## trigonal SrYNpO6 (P-31c, no. 163)
r2SCAN results
volume: 16.2 Å³/atom

## triclinic C13H22B2N2Zn (P-1, no. 2)
r²SCAN+rVV10 results
gap slope with pressure: -175 meV/GPa
computed gap slope with log volume: 1.86 eV
computed least direct gap slope with log volume: 1.23 eV
hydrostatic bulk modulus: 10.6 GPa